Calculated properties

Q: What does PBEsol on HSE06 geometries give for a complex of a substitutional titanium impurity at the hafnium site and a vacancy on the oxygen sublattice in hafnium dioxide (HfO2) (space group Pca2_1, orthorhombic) (charge -2, spin 1, on the O site with 4 Hf at a mean 2.18 Å, about C1 symmetry, nucleus: O with 2 Hf at 2.04 Å and 1 Ti at 2.19 Å, 2.19 Å from the atom with the most spin) (remark: the electron may be partly the host's own)?
A: The ¹⁷O hyperfine coupling (Axx + Ayy + Azz)/3 is 2.74 MHz, the A_dip(¹⁷O) (A∥ = A_iso + 2A_dip) is 0.47 MHz and the net unpaired spin inside the atomic Voronoi polyhedron is 0.025 electrons.

Task: estimate the HSE06 on r2SCAN geometries result for amorphous In-Ga-Zn-O (In:Ga:Zn = 2:1:1) (defect-free) (remark: such values missed their lab check; a learned potential made the glass).
Answer: mean ¹⁷O QCC magnitude (C_Q, average of 8 quenched configurations) 3.67 MHz, site-averaged absolute NQCC (C_Q) of O-17, minimum among 8 quenched structures 3.32 MHz, mean ¹⁷O QCC magnitude (C_Q, highest of 8 quenched configurations) 3.96 MHz, 1σ spread of the average magnitude of the ¹⁷O nuclear quadrupole coupling constant (C_Q) over 8 quenched structures 0.22 MHz, average absolute ⁶⁷Zn quadrupole coupling constant C_Q over 8 quenched models 23.2 MHz and lowest average absolute ⁶⁷Zn quadrupole coupling constant C_Q of 8 quenched models 20.7 MHz

Q: What does binary-encounter-Bethe (BEB) theory on G0W0 levels//ωB97X-D3(BJ) give for gaseous CFClI (name: chlorofluoroiodomethyl radical) (remark: not checked against measurements)?
A: The total EI cross section (10 eV) is 0.0852 Å², the total EI cross section (12 eV) is 0.677 Å², the total EI cross section (15 eV) is 2.15 Å², the total EI cross section (20 eV) is 4.59 Å², the total EI cross section (30 eV) is 7.99 Å² and the total EI cross section (50 eV) is 10.7 Å².

Q: What does r2SCAN+rVV10 on rescaled rev-vdW-DF2 geometries give for one palladium atom incorporated on the iridium sublattice of IrSi at 0.8 Å below the silicon-terminated (011) face (c > a > b cell setting) (remark: the same calculation in rev-vdW-DF2 missed its lab check on pure metals)?
A: The E_sub (Pd replacing Ir, solid Pd and Ir as references) is -0.26 eV and the E_seg (vs. equivalent site 3.5 Å deep, negative when this site is preferred) is -0.21 eV.

Q: What does transition-state theory with Eckart tunneling on ωB97M-V//ωB97X-D3(BJ) give for the gas-phase conversion of W(CH3)5(NH2) to W(CH3)4(NH2)2 via protonolysis by NH3 with release of CH4 (remark: this method missed its lab check on rates)?
A: The log10 of the ratio of reaction rate to collision rate at 100 °C in the high-pressure limit is -13.6, the log10 of the ratio of reaction rate to collision rate at 200 °C in the high-pressure limit is -12.2, the log10 of the ratio of reaction rate to collision rate at 300 °C in the high-pressure limit is -11.1 and the log10 of the ratio of reaction rate to collision rate at 400 °C in the high-pressure limit is -10.3.

Task: estimate the r2SCAN on HSE06 geometries result for Cd on Ga's site next to Fe on Ga's site in wurtzite GaN (space group P63mc) (charge 0, spin 2, about C1 symmetry, nucleus: Ga with 4 N at 1.93 to 1.95 Å, 3.23 Å from the atom with the most spin) (remark: the isotropic part lacks core polarization; in a test radical the isotropic part was over 25% off the all-electron value).
Answer: ⁶⁹Ga isotropic hyperfine coupling 21.8 MHz and b(⁶⁹Ga) (axial hf term, A∥ = a + 2b) 2.07 MHz

Task: estimate the DFT (r2SCAN) result for a Zn atom (with a share of the trapped electrons; neighbours O at 1.98, 2.04 and 2.18 Å; nearest metal Ga at 2.61 Å; 1.67 Å from the defect) at an O vacancy (charge 0; the missing O was bonded to 1 Ga and 3 Zn; nearest metals Ga at 1.6 Å, Zn at 1.7 Å, Zn at 1.8 Å, Zn at 2.7 Å and Zn at 3.0 Å) in amorphous In-Ga-Zn-O (In:Ga:Zn = 1:3:6) (remark: not checked against measurements; a learned potential made the glass; with the core hole its sign may differ).
Answer: Zn 1s XPS binding energy shift (initial-state approximation) referenced to the mean of all Zn sites in the defect-free film 0.90 eV and initial-state Zn 1s core-level shift (CLS) from the same atom's binding energy in the pristine structure 0.80 eV

Q: What does r2SCAN+rVV10 give for the reaction Si-H + CH3OH → Si-OCH3 + H2 of one molecule with one Si-H bond in a-Si:H with 10 at.% H (H12Si108 model) (at one 1.49 Å bond picked for a low product, with the attacked Si bonded to 1 H and 3 Si, and the leaving H to 1 Si, in the product) (remark: a learned potential made the glass)?
A: The Bader effective charge of the Si being attacked is 0.99 e and the atoms-in-molecules (AIM) net charge of the molecule's oxygen is -1.41 e.

Q: What does LAK on r2SCAN geometries give for a Ga atom (bonded to 5 O; 3.46 Å from the defect) at an O vacancy holding two H (charge +2; as one H on metal and a hydroxyl; the missing O was bonded to 2 In and 1 Ga; nearest metals Ga at 1.9 Å, In at 2.3 Å, In at 2.4 Å, In at 3.4 Å and Ga at 3.5 Å) in In-Ga-O in the amorphous phase (In:Ga at. ratio 1:2) (remark: such values missed their lab check; a learned potential made the glass; includes a lasting rearrangement of the glass)?
A: The C_Q(⁷¹Ga) is 14.7 MHz.

Q: What does PBEsol on HSE06 geometries give for a complex of a substitutional oxygen impurity at the nitrogen site and a hydrogen interstitial defect in boron nitride (BN) (space group F-43m, cubic) (charge +1, spin 1/2, about C3v symmetry, nucleus: B with 4 N at 1.55 to 1.59 Å, 2.68 Å from the atom with the most spin, mean of 6 alike) (remark: this charge is never the stable one)?
A: The isotropic component of the boron-11 hyperfine interaction is 2.70 MHz, the A_dip(¹¹B) (A∥ = A_iso + 2A_dip) is 1.02 MHz, the boron-11 quadrupole coupling constant (QCC) is -0.27 MHz and the net unpaired spin inside the atomic Voronoi polyhedron is 0.004 electrons.

Task: estimate the LAK on r2SCAN geometries result for an O atom (bonded to 2 In and 1 Ga; 3.54 Å from the defect) at interstitial H (charge -1; as H on metal; nearest metals In at 1.9 Å, In at 1.9 Å, Ga at 3.2 Å, Ga at 3.3 Å and Ga at 3.3 Å) in amorphous In-Ga-Zn-O (In:Ga:Zn = 3:1:1) (remark: such values missed their lab check; a learned potential made the glass; usually not the lowest form at this charge).
Answer: electric quadrupole coupling constant C_Q of the O-17 nucleus 4.75 MHz

Task: estimate the RPBE ΔSCF on r2SCAN+rVV10 geometries result for a C atom (bonded to H, 2 C and Ru; one of 4 alike) of intact adsorbed (2,4-dimethylpentadienyl)(ethylcyclopentadienyl)ruthenium on pristine W(110) (adsorbate coverage of 0.88 per nm²) (remark: not checked against measurements; partly dissociated, with a bond stretched by over 18%; a charge-transfer final state, so the main line may lie higher).
Answer: core-level C 1s binding-energy shift (relative to C bonded to H, 2 C and Ru in gaseous Ru(EtCp)(dmpd), a mean over 4 such atoms, after adding the adsorbate-free surface's work function) -0.65 eV

Task: estimate the r2SCAN+rVV10 result for Ca and Ti co-doped wurtzite AlN (8.33% and 8.33% of cation sites, respectively) ((0001) film, equibiaxial strain +3%, one SQS realization (Al40Ca4Ti4N48), lowest unconstrained path found for polarization switching in 48 f.u.) (remark: not checked against measurements).
Answer: ferroelectric switching barrier 60.8 meV per formula unit

Q: What does ωB97M-V/C-PCM//B3LYP-D4 with no outer waters give for the solution-phase equilibrium HPO4²⁻ + [Ge(H2O)4]²⁺ ⇌ [Ge(H2PO4)(OH)(H2O)]⁰ + 2 H2O (solvent: water) (ligand, in any protonation state: phosphate) (remark: the same calculation in ωB97M-V/SMD missed its lab check)?
A: The binding constant expressed as log10 K at 25 °C is 46.6.

Task: estimate the harmonic transition-state theory on rev-vdW-DF2 result for the reaction Al(CH3)3* → Al(CH3)2* + CH3* on Al-terminated Al3Ti(110) whose surface already holds 3.6 CH3CH(CH3)O per nm² (lateral cell area: 1.4 nm²) (remark: this method missed its lab check on clean surfaces' barriers; the saddle has no imaginary mode on a rigid slab; the layer rearranges into a higher form than its reference, and a lower one may exist).
Answer: log10 of the reactive sticking coefficient at 300 °C, neglecting site blocking by the layer -9.4

Task: estimate the DFT (r2SCAN) result for an O atom (bonded to 1 In, 1 Ga and 2 Zn; to 1 In and 2 Zn without the defect; 3.61 Å from the defect) at interstitial H (charge +1; as a hydroxyl; nearest metals Ga at 2.3 Å, Ga at 2.6 Å, In at 2.8 Å, Zn at 2.9 Å and In at 3.0 Å) in a-InGaZnO4 cooled at a rate of 3 × 10¹² K/s (remark: not checked against measurements; a learned potential made the glass; includes a lasting rearrangement of the glass; without the cell's charged background, about 0.2 eV higher per unit of positive charge; with the core hole its sign may differ).
Answer: O 1s XPS binding energy shift (initial-state approximation) referenced to the mean of all O sites in the defect-free film 0.17 eV and initial-state O 1s core-level shift (CLS) from the same atom's binding energy in the pristine structure 1.10 eV

Q: What does r2SCAN on HSE06 geometries give for a complex of a substitutional carbon impurity at the oxygen site and a substitutional yttrium impurity at the zirconium site in monoclinic zirconium oxide (charge +2, spin 1/2, on the O site with 3 Zr at a mean 2.09 Å, about C1 symmetry, nucleus: O with 1 C at 1.40 Å and 3 Zr at 2.24 to 2.57 Å, 1.4 Å from the atom with the most spin)?
A: The ¹⁷O quadrupole coupling constant is -7.52 MHz and the net unpaired spin inside the atomic Voronoi polyhedron is 0.084 electrons.

Q: What does HSE06 on r2SCAN geometries give for BAs (F-43m) with S on 3.12% of the As sites (1.1×10²¹ cm⁻³) (periodic array of neutral dopants, at the undoped r2SCAN lattice, no spin-orbit coupling) (remark: not checked against measurements)?
A: The number of free electrons per dopant atom is 1 and the calculated intrinsic band gap of the host material is 1.820 eV.

Q: What does HSE06 on r2SCAN geometries give for InAlP2 (P-4m2) doped with zinc to 6.8×10²⁰ cm⁻³ (6.25% of the aluminum sites) (atomically ordered alloy, neutral dopants on a regular lattice, r2SCAN cell of the dopant-free crystal, SOC off) (remark: not checked against measurements)?
A: The penetration of the Fermi level into the valence band is 0.215 eV and the energy difference between the conduction band edge and the Fermi level (Ec − EF) is 2.435 eV.

Task: estimate the BEEF-vdW on rev-vdW-DF2 geometries result for an ordered monolayer of the silanetriol C11H26O4Si (O-H* + R-Si(OH)3 → O-Si(OH)2R* + H2O, R = 11-hydroxyundecyl) on OH-terminated 4H-SiC(0001), one OH per outermost Si atom (4.88 molecules/nm², 2 per cell) (remark: not checked against measurements; on the hexagonally stacked one of this polytype's two terraces; the silanes aren't cross-linked).
Answer: monolayer formation energy per molecule from the uncoated substrate and the vapor (negative values favorable) -0.09 eV

Q: What does hybrid DFT (HSE06) give for a complex of a substitutional nitrogen impurity at the oxygen site and a substitutional phosphorus impurity at the silicon site in hafnon (hafnium orthosilicate) (charge +1, spin 1/2, about Cs symmetry, nucleus: O with 1 P at 1.54 Å and 2 Hf at 2.21 to 2.36 Å, 2.66 Å from the atom with the most spin, mean of 2 alike)?
A: The spin-up minus spin-down p occupation in the atom's PAW sphere is 0.024 electrons.

Q: What does rev-vdW-DF2 give for the band of the O-H stretch of OH bonded to two Al (one mode per cell) at the reacting site after the step O-SiMe3* + TiCl4 → O-TiCl3* + SiMe3Cl (earlier: SiMe3(NMe2) binds at O-H and loses NMe2 as HNMe2) on hydroxylated α-Al2O3(0001) slab bearing 15.3 bridging OH per square nanometer of surface (A_cell = 1.4 nm²) (remark: such values missed their lab check in r2SCAN+rVV10; the product may have lower forms)?
A: The wave number (harmonic) is 3705 cm^-1.

Q: What does optB86b-vdW give for 4-layer GaSe in the AbbA-BaaB-AccA-CaaC stacking order (site letters run upward through the stack, cations lowercase and anions uppercase) (remark: not checked against measurements; sensitive to the choice of valence shells)?
A: The interlayer binding energy per interface is 18.63 meV/Å^2.

Q: What does DD-RSH-CAM give for a molybdenum interstitial defect in argutite (germanium oxide) (remark: a lower state may be missing; less sure for a partly filled d or f shell; an unsure finite-size correction; the host's gap may be too wide; this method missed its lab check)?
A: The transition level (6+/5+) above Ev is 1.02 eV and the transition level (6+/5+) below Ec is 4.17 eV.

Q: What does r2SCAN+rVV10 on r2SCAN geometries give for (100) cleavage through a layer of substitutional Zn on Mo sites in molybdenum (Mo) (space group Im-3m, cubic) (Zn areal density 2.52 nm⁻², i.e. 1 per 4 in-plane primitive cells, uncharged cell, interlayer spacing 1.58 Å at the cut) (remark: not checked against measurements; r2SCAN probably overstates the clean faces' magnetism)?
A: The relaxed work of separation W_sep (both surfaces combined) is 6.69 J m-2.

Q: What does hybrid DFT (HSE06) give for a complex of a substitutional silver impurity at the zinc site and a vacancy on the sulfur sublattice in zinc-blende ZnS (most stable configuration of each charge state) (remark: not checked against measurements)?
A: The change in defect formation energy at -1.5% volumetric strain under hydrostatic deformation, charge state -1, Fermi level at the VBM is -173 meV, the change in defect formation energy at +1.5% volumetric strain under hydrostatic deformation, charge state -1, Fermi level at the VBM is 155 meV, the strain-induced change in formation energy of the defect in charge state -1 with the Fermi level at the valence band maximum, most favourable orientation, (001) biaxial strain of -2% is -263 meV, the strain-induced change in formation energy of the defect in charge state -1 with the Fermi level at the valence band maximum, most favourable orientation, (001) biaxial strain of +2% is 59 meV, the E_form(ε = -1%) − E_form(ε = 0), uniaxial σ ∥ [110], q = -1, EF = EV, lowest-energy orientation is -97 meV and the E_form(ε = +1%) − E_form(ε = 0), uniaxial σ ∥ [110], q = -1, EF = EV, lowest-energy orientation is 9 meV.

Q: What does rev-vdW-DF2 give for the reaction CH2OH* → HCHO* + H* on Rh(100)?
A: The O-H bond length in the transition state (breaking bond) is 1.45 Å, the ν‡ (magnitude of the imaginary frequency, fixed slab) is 878 cm^-1, the q_ads(TS), net Bader charge is -0.22 e and the E_ZPE(TS) − E_ZPE(IS) is -0.22 eV.

Task: estimate the DFT (r2SCAN) result for beryllium diffusing by the vacancy mechanism in tantalum disilicide (TaSi2) (space group P6_222, hexagonal) (substitutional on the Si site, paired with V_Si) (remark: not checked against measurements).
Answer: impurity–vacancy binding energy (positive if attractive) -0.09 eV

Q: What does r2SCAN with half a core hole give for an O atom (of a hydroxyl; neighbours Zn at 2.11 Å (which has 5 O), Zn at 2.13 Å (4 O), In at 2.32 Å (5 O); H at 0.989 Å; 0.99 Å from the defect) at interstitial H (charge +1; as a hydroxyl; nearest metals Zn at 2.4 Å, Zn at 2.5 Å, Zn at 2.6 Å, In at 2.7 Å and Zn at 3.0 Å) in In-Zn-O in the amorphous phase (In:Zn at. ratio 1:2) (1 eV broadening, energies calibrated against the measured ZnO peak) (remark: such values missed their lab check; a learned potential made the glass)?
A: The O K-edge absorption onset at a cross section of 0.25 Mb is 533.34 eV, the center of gravity of the O K-edge absorption from 528 to 548 eV is 539.74 eV and the E_peak of the O K-edge absorption (single peak) is 539.2 eV.

Q: What does DFT (r2SCAN) give for an O atom (bonded to 4 In; 3.98 Å from the defect) at interstitial H (charge -1; as H on metal; nearest metals Zn at 1.8 Å, In at 1.9 Å, In at 2.9 Å, In at 3.3 Å and In at 3.4 Å) in amorphous In-Ga-Zn-O (In:Ga:Zn = 10:1:1) (remark: not checked against measurements; a learned potential made the glass; the structure isn't a minimum in HSE06; usually not the lowest form at this charge; without the cell's charged background, about 0.2 eV higher per unit of positive charge; with the core hole its sign may differ)?
A: The O 1s XPS binding energy shift (initial-state approximation) referenced to the mean of all O sites in the defect-free film is -0.43 eV and the initial-state O 1s core-level shift (CLS) from the same atom's binding energy in the pristine structure is -0.21 eV.

Task: estimate the r2SCAN+rVV10//rev-vdW-DF2 result for SiH3SiHSiH3 adsorbed on Si-terminated NiSi2(111) precovered with 8.7 Cl per nm² (lateral cell area: 1.15 nm²) (remark: the same calculation in rev-vdW-DF2 missed its lab check on clean surfaces; the surface itself rearranges).
Answer: formation energy with SiH4(g) and H2(g) as reference states 0.82 eV and change in adsorption energy relative to the clean surface (positive = weaker binding) 1.71 eV

Q: What does G0W0@ωB97X-D3(BJ)//ωB97X-D3(BJ) give for gaseous GaH3(AsH3) (name: (arsine)trihydridogallium) (remark: not checked against measurements)?
A: The electron binding energy of occupied level 2, numbered downward from the highest with degenerate levels taken together is 11.0 eV, the electron binding energy of occupied level 3, numbered downward from the highest with degenerate levels taken together is 14.3 eV, the electron binding energy of occupied level 4, numbered downward from the highest with degenerate levels taken together is 15.3 eV, the electron binding energy of occupied level 5, numbered downward from the highest with degenerate levels taken together is 21.9 eV and the electron binding energy of occupied level 6, numbered downward from the highest with degenerate levels taken together is 25.2 eV.